Simulation summary

Calculations on a surface Mo atom (bonded to 10 Mo, and to W and Cl of the adsorbate; level with the adsorbate-free surface's top heavy atom) beside reacted WCl6 (split into Cl2W (on Mo) and 4 × Cl (on Mo)) on Mo(110) (clean surface) (adsorbed at an areal density of 0.89/nm²) with r²SCAN on r²SCAN+rVV10 geometries (remark: other products may be lower) yield a ground-state QTAIM charge of Mo of 0.11 e and a net Bader charge of the core-ionized molybdenum atom, core-hole charge included of -0.35 e.